First-principles data

* ZnWO4 (P2/c), Br substituting for O (3-fold site), 1 in 16: HSE06 mean distance from the doped site to its 3 nearest neighbours 2.758 Å, change in volume per atom 23.95 %